Simulation summary

GGA-PBE predicts that 8H-SiC in P63mc (-0.75% uniaxial strain along [11-20]) has an average transverse strain of 0.107 %.
GGA-PBE gives Co2RhNiP2 in P-62m (+2% uniaxial strain along [0001]) an average transverse strain of -0.686 %.
DFT-LDA gives PbSnSeTe in P4/mmm (+1% uniaxial strain along [110]) an average transverse strain of -0.041 %.
GGA-PBEsol gives Zr3P2S3 in P-62m (-1.5% uniaxial strain along [0001]) an average transverse strain of 0.190 %.
GGA-PBE predicts that CuPt-ordered GaAlAs2 in R3m (-1.5% uniaxial strain along [0001]) has an average transverse strain of 0.298 %.
GGA-PBEsol predicts that NiCuIn3 in P3m1 (-0.5% uniaxial strain along [1-100]) has an average transverse strain of 0.158 %.
GGA-PBE predicts that Fe6PtGe in P4/mmm (-1.6% uniaxial strain along [001]) has an average transverse strain of 0.717 %.
GGA-PBEsol predicts that Ag3Cd in P63/mmc (-1% uniaxial strain along [11-20]) has an average transverse strain of 0.366 %.
PBE+D3(BJ) gives Fe2SeTe in P4/nmm (+1% uniaxial strain along [110]) an average transverse strain of -0.264 %.
GGA-PBE predicts that Ti3HfCP3 in R3m (-3% uniaxial strain along [0001]) has an average transverse strain of 1.002 %.
GGA-PBEsol gives GeSi5C6 in P3m1 (-3% uniaxial strain along [11-20]) an average transverse strain of 0.451 %.
r2SCAN meta-GGA predicts that β-SrSi2 in I41/amd (-1.2% uniaxial strain along [001]) has an average transverse strain of 0.310 %.
GGA-PBEsol gives KCoF3 in P4/mmm (+1.6% uniaxial strain along [110]) an average transverse strain of -0.513 %.
r2SCAN meta-GGA gives Si2GeSn in P-4m2 (-3% uniaxial strain along [001]) an average transverse strain of 0.906 %.
r2SCAN+D3(BJ) gives SnGeSe4 in P-3m1 (+2.4% uniaxial strain along [0001]) an average transverse strain of -0.174 %.
GGA-PBE gives HfZr4C2N3 in R-3m (+2.4% uniaxial strain along [0001]) an average transverse strain of -0.526 %.
GGA-PBEsol gives RbCuTiN2 in P-4m2 (+1.5% uniaxial strain along [001]) (remark: doubtful) an average transverse strain of -0.125 %.
GGA-PBEsol gives Li2Sb2O3Te3 in R3 (-2% uniaxial strain along [0001]) an average transverse strain of 0.490 %.
GGA-PBEsol gives Mg2Zn3O5 in I-4m2 (-1.5% uniaxial strain along [001]) an average transverse strain of 0.639 %.
GGA-PBEsol predicts that Pt3In5Al in P3m1 (-1.5% uniaxial strain along [0001]) has an average transverse strain of 0.574 %.
GGA-PBEsol gives Zr10CrSb5 in I422 (+2% uniaxial strain along [110]) an average transverse strain of -0.498 %.
PBE+D3(BJ) predicts that Ga2TeSe in P-3m1 (-2.4% uniaxial strain along [0001]) has an average transverse strain of 0.310 %.
GGA-PBE gives β-Sn3N4 in P63/m (-0.75% uniaxial strain along [0001]) an average transverse strain of 0.197 %.
PBE+D3(BJ) predicts that gamma-InSe in R3m (+1.6% uniaxial strain along [11-20]) has an average transverse strain of -0.464 %.
GGA-PBEsol predicts that Sc6CdB2Sb in P4/mmm (+3.6% uniaxial strain along [001]) has an average transverse strain of -0.481 %.
GGA-PBEsol gives Li3N in P6/mmm (-1% uniaxial strain along [0001]) an average transverse strain of 0.045 %.
GGA-PBE predicts that InAlPSb in R3m (+2% uniaxial strain along [11-20]) has an average transverse strain of -0.493 %.
GGA-PBE gives MgCdS2 in P3m1 (-1% uniaxial strain along [1-100]) an average transverse strain of 0.344 %.
rVV10 gives Pb2TiSnO6 in P4mm (-1% uniaxial strain along [110]) an average transverse strain of 0.633 %.
GGA-PBEsol predicts that Zr4CN2 in I4/mmm (+2% uniaxial strain along [110]) has an average transverse strain of -0.623 %.
r2SCAN meta-GGA gives Ta2Al3C4 in P63/mmc (-1% uniaxial strain along [1-100]) an average transverse strain of 0.276 %.
GGA-PBEsol predicts that CdZnS2 in P3m1 (+1% uniaxial strain along [0001]) has an average transverse strain of -0.310 %.